First-principles data

α-cristobalite SiO2(101) with 4.9 Si-H per nm², O atom (in OH; bonded to H, and to Si of the surface) of reacted atomic O (turned into OH (with H from the slab, on Si)), adsorbate coverage of 0.61 per nm² / HSE06 ΔSCF on r²SCAN+rVV10 geometries (remark: its lab check passed, but had no case like this; other products may be lower) / core-level O 1s binding energy (from the vacuum level of the adsorbate-free surface, calibrated to one measured line): 538.51 eV / core-level O 1s binding-energy shift (relative to the substrate's own line): 0.88 eV
hydroxylated monoclinic HfO₂(1̄11) surface (2.3 terminal OH/nm², 2.3 bridging OH/nm²), surface O atom (bonded to Hf, and to Hf of the adsorbate; 0.3 Å above the adsorbate-free surface's top heavy atom) beside the adsorbed product of the step O-H* + O-Hf(C5H5)(NMe2)2* → (O)2Hf(C5H5)(NMe2)* + HNMe2 (earlier: HfCp(NMe2)3 binds at O-H and loses NMe2 as HNMe2), adsorbate coverage of 0.76 per nm² / r²SCAN ΔSCF on r²SCAN+rVV10 geometries (remark: its lab check passed, but had no case like this; the product may have lower forms) / core-level O 1s binding energy (from the vacuum level of the adsorbate-free surface, calibrated to one measured line): 533.99 eV / core-level O 1s binding-energy shift (relative to the substrate's own line): -1.21 eV / initial-state part of the O 1s shift (relative to the substrate's own line): -1.23 eV / final-state (screening) part of the O 1s shift (relative to the substrate's own line): 0.02 eV
hydroxylated α-Al₂O₃(0001) surface with 15.3 bridging OH groups per nm², surface O atom (bonded to H and 2 Al, and to Ga of the adsorbate; donating 2 H bonds to O; 0.1 Å above the adsorbate-free surface's top heavy atom) beside intact adsorbed GaEt3, adsorbate coverage of 0.73 per nm² / r²SCAN ΔSCF on r²SCAN+rVV10 geometries (remark: its lab check passed, but had no case like this) / core-level O 1s binding energy (from the vacuum level of the adsorbate-free surface, calibrated to one measured line): 535.95 eV / core-level O 1s binding-energy shift (relative to the substrate's own line): 1.71 eV / initial-state part of the O 1s shift (relative to the substrate's own line): 1.49 eV / final-state (screening) part of the O 1s shift (relative to the substrate's own line): 0.22 eV
clean amorphous InGaZnO₄, surface O atom (bonded to Ga, Zn and In, and to Mg of the adsorbate; 2.0 Å below the adsorbate-free surface's top heavy atom) beside reacted MgCp2 (split into C5H5Mg (on O and Zn) and C5H5 (on In)), adsorbate coverage of 0.86 per nm² / PBEsol ΔSCF on r²SCAN+rVV10 geometries (remark: its lab check passed, but had no case like this; one small patch, and a learned potential made the glass; other products may be lower) / core-level O 1s binding energy (from the vacuum level of the adsorbate-free surface, calibrated to one measured line): 536.39 eV / core-level O 1s binding-energy shift (relative to the substrate's own line): 0.31 eV